According to DFT-r2SCAN, 3C-SiC (F-43m) at a substitutional Te doping level of 4.5×10²⁰/cm³ (0.926% of Si sites) (periodic dopants in the neutral charge state, lattice vectors of the r2SCAN-relaxed undoped host, spin-orbit effects omitted) (remark: not checked against measurements) has a number of free electrons per dopant atom of 2.

According to TASK on r2SCAN geometries, Zr-doped β-Ga2O3 (C2/m, 2.5% of Ga sites substituted, 9.5×10²⁰ cm⁻³) (charge-neutral periodic doping, site bonded to 6 oxygen atoms, cell fixed to the undoped r2SCAN lattice, no spin-orbit interaction) (remark: not checked against measurements) has a number of free electrons per dopant atom of 1.

At the TASK on r2SCAN geometries level, heavily doped Si (Fd-3m) with As substituting for 0.781% of the host atoms (3.9×10²⁰ cm⁻³) (periodic dopants in the neutral charge state, lattice vectors of the r2SCAN-relaxed undoped host, spin-orbit effects omitted) (remark: not checked against measurements) shows a number of free electrons per dopant atom of 1.

According to HSE06 on r2SCAN geometries, 3C-SiC (F-43m) containing 1.8×10²¹ cm⁻³ of substitutional Sb_C (3.7% of the C sublattice) (periodic dopants in the neutral charge state, lattice vectors of the r2SCAN-relaxed undoped host, spin-orbit effects omitted) (remark: not checked against measurements) has a number of free electrons per dopant atom of 1 and a computed host Eg without dopants of 2.224 eV.

At the DFT-r2SCAN level, rhombohedral InGaZnO4 (R3m) with Ti substituting for 25% of the Zn (3.1×10²¹ dopants per cm³) (crystalline, Ga and Zn in distinct layers, ordered neutral dopants, lattice constants fixed at pristine r2SCAN values, SOC neglected) (remark: not checked against measurements; one dopant per cell can't show mixed charge states; dopant states pin the Fermi level, so the carrier count is an estimate) shows a number of free electrons per dopant atom of 0.85.

According to DFT-r2SCAN, Si3Ge (P-4m2) containing 1.5×10²¹ cm⁻³ of substitutional P_Ge (12.5% of the Ge sublattice) (ordered alloy, periodically repeated neutral dopants, lattice constants fixed at the undoped r2SCAN values, no SOC) (remark: not checked against measurements) has a number of free electrons per dopant atom of 1.

At the DFT-r2SCAN level, Si (Fd-3m) with Bi on 3.12% of the Si sites (1.5×10²¹ cm⁻³) (periodic array of neutral dopants, at the undoped r2SCAN lattice, no spin-orbit coupling) (remark: not checked against measurements) shows a number of free electrons per dopant atom of 1.

At the DFT-r2SCAN level, 3C-SiC (F-43m) containing 1.5×10²¹ cm⁻³ of substitutional Sb_Si (3.12% of the Si sublattice) (periodic dopants in the neutral charge state, lattice vectors of the r2SCAN-relaxed undoped host, spin-orbit effects omitted) (remark: not checked against measurements) shows a number of free electrons per dopant atom of 1.

According to LAK on r2SCAN geometries, Si3Ge (P-4m2) containing 1.5×10²¹ Te atoms/cm³ in place of 4.17% of the Si atoms (ordered alloy, periodic array of neutral dopants, site beside 2 Si and 2 Ge, at the undoped r2SCAN lattice, site symmetry mm2, no spin-orbit coupling) (remark: not checked against measurements; another form is close in energy, and other methods may prefer it) has a number of free electrons per dopant atom of 2.

At the TASK on r2SCAN geometries level, selenium-doped InAs (F-43m) with a dopant concentration of 5.6×10²⁰ atoms/cm³ (3.12% of the arsenic replaced) (periodic doping, neutral charge state, lattice vectors held at pristine r2SCAN+rVV10 values, SOC off) (remark: not checked against measurements) shows a number of free electrons per dopant atom of 1.

At the TASK on r2SCAN geometries level, P42/mnm SnO2 with [Ta_Sn] = 1.7×10²¹ cm⁻³ (6.25% of Sn sites) (periodic dopants in the neutral charge state, lattice vectors of the r2SCAN-relaxed undoped host, spin-orbit effects omitted) (remark: not checked against measurements; one dopant per cell can't show mixed charge states; dopant states pin the Fermi level, so the carrier count is an estimate) shows a number of free electrons per dopant atom of 0.74.

According to LAK on r2SCAN geometries, 3C-SiC (F-43m) at a substitutional P doping level of 7.6×10²⁰/cm³ (1.56% of Si sites) (periodic dopants in the neutral charge state, lattice vectors of the r2SCAN-relaxed undoped host, spin-orbit effects omitted) (remark: not checked against measurements) has a number of free electrons per dopant atom of 1.

At the TASK on r2SCAN geometries level, P42/mnm SnO2 with [F_O] = 1.7×10²¹ cm⁻³ (3.12% of O sites) (periodic dopants in the neutral charge state, lattice vectors of the r2SCAN-relaxed undoped host, spin-orbit effects omitted) (remark: not checked against measurements) shows a number of free electrons per dopant atom of 1.

According to DFT-r2SCAN, InGaZnO4 (R3m) with Hf on 4% of the Ga sites (4.9×10²⁰ cm⁻³) (crystal with Ga and Zn in separate layers, periodic array of neutral dopants, at the undoped r2SCAN lattice, no spin-orbit coupling) (remark: not checked against measurements) has a number of free electrons per dopant atom of 1.

At the LAK on r2SCAN geometries level, P42/mnm SnO2 with [Br_O] = 1.1×10²¹ cm⁻³ (2.08% of O sites) (periodic array of neutral dopants, at the undoped r2SCAN lattice, site symmetry m, no spin-orbit coupling) (remark: not checked against measurements; another form is close in energy, and other methods may prefer it) shows a number of free electrons per dopant atom of 1.

At the LAK on r2SCAN geometries level, Ge (Fd-3m) with Bi on 0.463% of the Ge sites (2.0×10²⁰ cm⁻³) (periodic array of neutral dopants, at the undoped r2SCAN lattice, no spin-orbit coupling, conduction band edge taken at L) (remark: not checked against measurements) shows a number of free electrons per dopant atom of 1.

According to DFT-r2SCAN, H-doped ZnO (P63mc, 6.25% of O sites substituted, 2.6×10²¹ cm⁻³) (ordered neutral dopants, r2SCAN lattice parameters of the pristine host, site symmetry 3m, spin-orbit coupling neglected) (remark: not checked against measurements; another form is close in energy, and other methods may prefer it) has a number of free electrons per dopant atom of 1.

At the HSE06 on r2SCAN geometries level, tellurium-doped GaAs (F-43m) with a dopant concentration of 6.9×10²⁰ atoms/cm³ (3.12% of the arsenic replaced) (periodic dopants in the neutral charge state, lattice vectors of the r2SCAN-relaxed undoped host, spin-orbit effects omitted) (remark: not checked against measurements) shows a number of free electrons per dopant atom of 1 and a computed host Eg without dopants of 1.304 eV.

According to HSE06 on r2SCAN geometries, SnO2 (P42/mnm) at a substitutional Cl doping level of 8.6×10²⁰/cm³ (1.56% of O positions) (host at its undoped r2SCAN lattice constants, regularly spaced neutral dopants with local mm2 symmetry, without spin-orbit effects) (remark: not checked against measurements; another form is close in energy, and other methods may prefer it) has a number of free electrons per dopant atom of 1.

At the HSE06 on r2SCAN geometries level, sulfur-doped InP (F-43m) with a dopant concentration of 6.1×10²⁰ atoms/cm³ (3.12% of the phosphorus replaced) (periodic doping, neutral charge state, lattice vectors held at pristine r2SCAN+rVV10 values, SOC off) (remark: not checked against measurements) shows a number of free electrons per dopant atom of 1 and a computed host Eg without dopants of 1.393 eV.

At the HSE06 on r2SCAN geometries level, rhombohedral InGaZnO4 (R3m) with H substituting for 6.25% of the O (3.1×10²¹ dopants per cm³) (crystal with Ga and Zn in separate layers, periodic array of neutral dopants, site beside 1 Ga and 3 Zn, at the undoped r2SCAN lattice, no spin-orbit coupling) (remark: not checked against measurements) shows a number of free electrons per dopant atom of 1 and a computed host Eg without dopants of 2.996 eV.

At the DFT-r2SCAN level, rhombohedral InGaZnO4 (R3m) with Ti substituting for 25% of the In (3.1×10²¹ dopants per cm³) (crystalline, Ga and Zn in distinct layers, ordered neutral dopants, lattice constants fixed at pristine r2SCAN values, SOC neglected) (remark: not checked against measurements; one dopant per cell can't show mixed charge states; dopant states pin the Fermi level, so the carrier count is an estimate) shows a number of free electrons per dopant atom of 0.17.

According to LAK on r2SCAN geometries, ZnO (P63mc) with Sc on 6.25% of the Zn sites (2.6×10²¹ cm⁻³) (periodic array of neutral dopants, at the undoped r2SCAN lattice, no spin-orbit coupling) (remark: not checked against measurements) has a number of free electrons per dopant atom of 1.

At the DFT-r2SCAN level, silicon-doped P6₃mc ZnO with 2.08% substitution on the zinc sublattice (8.8×10²⁰ dopant atoms/cm³) (periodic dopants in the neutral charge state, lattice vectors of the r2SCAN-relaxed undoped host, spin-orbit effects omitted) (remark: not checked against measurements) shows a number of free electrons per dopant atom of 2.